Simulation summary

Compound & Space group & Theory & Result \\
\hline
Rb2NaTlBr6 & P21/c & r²SCAN+rVV10 & nearest neighbours (Tl–Br) 2.75 Å; nearest neighbours (Na–Br) 2.89 Å; nearest neighbours (Rb–Br) 3.40 Å \\
CaLa2Te4 & I-42d & r²SCAN+rVV10 & nearest neighbours (Ca–Te) 3.19 Å; nearest neighbours (La–Te) 3.23 Å \\
Ba3Cu2 & P4/mbm & r2SCAN & nearest neighbours (Cu–Cu) 2.45 Å; nearest neighbours (Ba–Cu) 3.41 Å \\
Y3Ag2 & I4/mmm & r2SCAN & nearest neighbours (Y–Ag) 3.13 Å \\
Li2Ce2As2O & I4/mmm & r2SCAN & nearest neighbours (Li–O) 2.14 Å; nearest neighbours (Ce–O) 2.33 Å; nearest neighbours (Li–As) 3.00 Å \\
Pd6Au3Sb & P21/m & r2SCAN & nearest neighbours (Pd–Sb) 2.60 Å; nearest neighbours (Pd–Pd) 2.74 Å; nearest neighbours (Pd–Au) 2.77 Å \\
NbV2C2 & R-3m & r2SCAN & nearest neighbours (V–C) 2.01 Å; nearest neighbours (Nb–C) 2.23 Å \\
Ag3FeCl2F6 & C2/m & r²SCAN+U & nearest neighbours (Fe–F) 1.89 Å; nearest neighbours (Ag–F) 2.25 Å; nearest neighbours (Ag–Cl) 2.43 Å \\
YbAu & Pnma & r2SCAN & nearest neighbours (Au–Au) 2.92 Å; nearest neighbours (Yb–Au) 3.01 Å \\
K2MnF5 & C2/c & r²SCAN+U & nearest neighbours (Mn–F) 1.85 Å; nearest neighbours (K–F) 2.58 Å \\
CaFe6Ga6 & Immm & r2SCAN & nearest neighbours (Fe–Fe) 2.51 Å; nearest neighbours (Fe–Ga) 2.55 Å; nearest neighbours (Ca–Ga) 2.80 Å \\
LiPbAcTe3 & P21/m & r²SCAN+rVV10 & nearest neighbours (Li–Te) 2.78 Å; nearest neighbours (Pb–Te) 3.16 Å; nearest neighbours (Ac–Te) 3.36 Å \\
MnFeGe & Pnma & r2SCAN & nearest neighbours (Fe–Ge) 2.38 Å; nearest neighbours (Mn–Ge) 2.56 Å \\
SrCa2Pd3Pt6 & R-3m & r2SCAN & nearest neighbours (Pd–Pt) 2.67 Å; nearest neighbours (Ca–Pt) 3.08 Å; nearest neighbours (Sr–Pd) 3.11 Å \\
KHg2FeCl8 & P-1 & r²SCAN+U+rVV10 & nearest neighbours (Fe–Cl) 2.32 Å; nearest neighbours (Hg–Cl) 2.43 Å; nearest neighbours (K–Cl) 3.05 Å \\
Fe2RuRh9 & P4/mmm & r2SCAN & nearest neighbours (Fe–Rh) 2.64 Å; nearest neighbours (Rh–Rh) 2.67 Å; nearest neighbours (Ru–Rh) 2.67 Å \\
Na3Li3HgCl8 & R-3m & r2SCAN & nearest neighbours (Li–Cl) 2.62 Å; nearest neighbours (Hg–Cl) 2.68 Å; nearest neighbours (Na–Cl) 2.78 Å \\
NaYb(BH4)4 & C2/c & r2SCAN & nearest neighbours (B–H) 1.20 Å; nearest neighbours (Yb–H) 2.22 Å; nearest neighbours (Na–H) 2.30 Å \\
Ca2PdPt3 & R-3m & r2SCAN & nearest neighbours (Pd–Pt) 2.71 Å; nearest neighbours (Pt–Pt) 2.71 Å; nearest neighbours (Ca–Pt) 3.17 Å \\
CsRbPaBr6 & P-31c & r²SCAN+rVV10 & nearest neighbours (Pa–Br) 2.80 Å; nearest neighbours (Rb–Br) 3.42 Å; nearest neighbours (Cs–Br) 3.64 Å \\
V4GaSiN2 & P-6m2 & r2SCAN & nearest neighbours (V–N) 2.01 Å; nearest neighbours (V–Si) 2.57 Å; nearest neighbours (V–Ga) 2.70 Å \\
Zr2FeIr2CuAl2 & P-4m2 & r2SCAN & nearest neighbours (Fe–Al) 2.70 Å; nearest neighbours (Ir–Al) 2.70 Å; nearest neighbours (Zr–Fe) 2.71 Å; nearest neighbours (Zr–Ir) 2.71 Å; nearest neighbours (Zr–Cu) 2.72 Å \\
NdSmGeI2 & P3m1 & r²SCAN+rVV10 & nearest neighbours (Sm–Ge) 2.96 Å; nearest neighbours (Nd–Ge) 2.99 Å; nearest neighbours (Sm–I) 3.20 Å; nearest neighbours (Nd–I) 3.23 Å \\
Ca2LaNi & Amm2 & r2SCAN & nearest neighbours (La–Ni) 2.81 Å; nearest neighbours (Ca–Ni) 3.03 Å \\